Simulation summary

When Re4S3Se5 [P3m1] is calculated with rVV10, the density of states within about 0.4 eV of the Fermi level is 0.882 states/eV per atom, the shear modulus (Hill average) is 21.40 GPa, the Young's modulus (Hill average) is 55.56 GPa, the elastic constant C11 is 94.26 GPa, the elastic constant C12 is 12.91 GPa and the elastic constant C13 is 34.32 GPa.
We ran r2SCAN+D3(BJ) on BiPTl2 [I-42d] and found that its density of states within about 0.4 eV of the Fermi level is 0.141 states/eV per atom.
When Al2HgSrZn [Cmcm] is calculated with SCAN, the density of states within about 0.4 eV of the Fermi level is 0.351 states/eV per atom.
We ran r2SCAN+SOC on Ag3AuCa4Sb4 [Imm2] and found that its density of states within about 0.4 eV of the Fermi level is 0.084 states/eV per atom.
We ran PBEsol on Ga6NP3Sb2 [Cm] and found that its density of states within about 0.4 eV of the Fermi level is 0.102 states/eV per atom, its shear modulus (Hill average) is 39.89 GPa, its Young's modulus (Hill average) is 101.5 GPa, its highest zone-centre vibration of the computed cell is 508.9 cm⁻¹, its Poisson's ratio (Hill average) is 0.273 and its Vickers hardness (empirical estimate) is 6.024 GPa.
When C2NbTa [P-6] is calculated with HISS, the density of states within about 0.4 eV of the Fermi level is 0.306 states/eV per atom.
When HfSe4Te4W3 [Pmm2] is calculated with HSE06, the density of states within about 0.4 eV of the Fermi level is 0.216 states/eV per atom.
We ran rev-vdW-DF2 on AuGeZr [P-6m2] and found that its density of states within about 0.4 eV of the Fermi level is 0.486 states/eV per atom.
We ran AM05 on CoIr8Ru [P4/m] and found that its density of states within about 0.4 eV of the Fermi level is 1.023 states/eV per atom and its energy of mixing from Ir4Co and Ir4Ru in the I4/m structure is 5.042 meV/atom.
We ran PBEsol on Sc6Au4AlIn [I4/mmm] and found that its density of states within about 0.4 eV of the Fermi level is 0.760 states/eV per atom, its shear modulus (Hill average) is 37.98 GPa, its Young's modulus (Hill average) is 101.2 GPa, its elastic constant C11 is 169.4 GPa, its elastic constant C12 is 45.64 GPa and its elastic constant C13 is 87.86 GPa.
When Al6Co4NbTa [I4/mmm] (+1% isotropic strain within the (100) plane) is calculated with PBEsol, the density of states within about 0.4 eV of the Fermi level is 0.530 states/eV per atom, the energy relative to the unstrained cell is 2.400 meV/atom and the mean in-plane stress, positive in tension is 2.923 GPa.
When Co4Cu4MnNiPt2 [I4/mmm] is calculated with SOGGA11, the density of states within about 0.4 eV of the Fermi level is 1.062 states/eV per atom, the spin polarisation near the Fermi level is -61.47 % and the largest spin moment on one atom is 3.606 μB.
When Nb3O8W [Pm-3m] (+2.4% [111] uniaxial strain, lateral dimensions fixed) is calculated with vdW-DF-cx, the density of states within about 0.4 eV of the Fermi level is 1.096 states/eV per atom, the energy relative to the unstrained cell is 5.868 meV/atom and the uniaxial stress, positive in tension is 8.290 GPa.
We ran LDA on AlGeNi2 [P4/mmm] and found that its density of states within about 0.4 eV of the Fermi level is 0.334 states/eV per atom.
When Gd3HfO [P-4m2] is calculated with PBEsol+U, the density of states within about 0.4 eV of the Fermi level is 0.901 states/eV per atom and the largest spin moment on one atom is 6.984 μB.
We ran r²SCAN on HfSn8Ti3 [P422] and found that its density of states within about 0.4 eV of the Fermi level is 0.525 states/eV per atom and its highest zone-centre vibration of the computed cell is 270.3 cm⁻¹.
When MoNbTaW [I4/mmm] is calculated with WC, the density of states within about 0.4 eV of the Fermi level is 0.725 states/eV per atom.
We ran r²SCAN on WIn2BiO8 [Cmmm] and found that its density of states within about 0.4 eV of the Fermi level is 0.107 states/eV per atom.
We ran r²SCAN on Hf2Sc9Zr [Immm] and found that its density of states within about 0.4 eV of the Fermi level is 1.500 states/eV per atom, its highest zone-centre vibration of the computed cell is 208.9 cm⁻¹ and its energy of mixing from Sc3Zr and Sc3Hf in the I4/mmm structure is 0.454 meV/atom.
When AgAu3 [Cmmm] is calculated with r2SCAN+SOC, the density of states within about 0.4 eV of the Fermi level is 0.291 states/eV per atom.
When Mg2MnHf3Ir6 [Immm] is calculated with HSE06, the density of states within about 0.4 eV of the Fermi level is 0.100 states/eV per atom, the spin polarisation near the Fermi level is 43.46 % and the largest spin moment on one atom is 4.381 μB.
When Mo2Ti [Fd-3m] is calculated with HSE06, the density of states within about 0.4 eV of the Fermi level is 0.433 states/eV per atom, the shear modulus (Hill average) is 80.67 GPa, the Young's modulus (Hill average) is 215.5 GPa, the elastic constant C11 is 305.9 GPa, the elastic constant C12 is 175.1 GPa and the elastic constant C44 is 92.83 GPa.
We ran LDA on Co4GeSi [P4/mmm] and found that its density of states within about 0.4 eV of the Fermi level is 1.404 states/eV per atom.
We ran HSE12 on 1T-PdSe2 [P-3m1] and found that its density of states within about 0.4 eV of the Fermi level is 0.258 states/eV per atom.
When MoSi5C6 [P3m1] is calculated with LDA, the density of states within about 0.4 eV of the Fermi level is 0.183 states/eV per atom.
When Ba2Ga3Si [P6/mmm] (-2% isotropic strain within the (11-20) plane) is calculated with rSCAN, the density of states within about 0.4 eV of the Fermi level is 0.438 states/eV per atom.
When Fe3GaSi2 [P6/mmm] (-1.6% isotropic strain within the (0001) plane) is calculated with HSE06, the density of states within about 0.4 eV of the Fermi level is 0.257 states/eV per atom, the highest zone-centre vibration of the computed cell is 441.3 cm⁻¹, the largest spin moment on one atom is 2.558 μB, the energy relative to the unstrained cell is 7.820 meV/atom and the mean in-plane stress, positive in tension is -5.840 GPa.
We ran optB88-vdW on Au2MgY [P4/mmm] and found that its density of states within about 0.4 eV of the Fermi level is 0.518 states/eV per atom.
We ran HSE06 on O8P2SrTa [C2/m] (+1% isotropic strain within the (001) plane) and found that its density of states within about 0.4 eV of the Fermi level is 0.168 states/eV per atom, its energy relative to the unstrained cell is 0.863 meV/atom and its mean in-plane stress, positive in tension is 0.972 GPa.
When La2PdZn2 [C2/m] is calculated with PBEsol, the density of states within about 0.4 eV of the Fermi level is 0.697 states/eV per atom and the highest zone-centre vibration of the computed cell is 254.1 cm⁻¹.
We ran r2SCAN+D4 on CuS [P4_2/mmc] and found that its density of states within about 0.4 eV of the Fermi level is 0.396 states/eV per atom.
We ran r²SCAN on Au9NiPt2 [C2/m] and found that its density of states within about 0.4 eV of the Fermi level is 0.503 states/eV per atom.